We ran DFT (r2SCAN) on ScZrN2 in R-3m and found that its lowest optical phonon frequency at Γ (imaginary shown as negative) is 199.1 1/cm, its basal-plane resistivity due to electron-phonon scattering at 300 K is 13.03 micro-ohm cm, its ρc (phonon-limited, 300 K) is 14.06 micro-ohm cm, its electron-phonon coupling strength λ is 0.508 and its mean free path le of conduction electrons at 300 K is 8.075 nm.
We ran hybrid DFT (HSE06) on trigonal RbKSeS in P3m1, no. 156 (keeping the CsKSeS lattice) and found that its calculated min. direct gap is 2.220 eV.
We ran DFT (LDA) on tetragonal Fe4TiSi3 in P4/mmm, no. 123 and found that its heat of formation is -0.80 eV/atom.
We ran DFT-PBEsol on orthorhombic CdHgZnTe3 in Pmm2, no. 25 (remark: doubtful: the gap is so narrow that the bands may be inverted) and found that its me* is 0.02 m_e.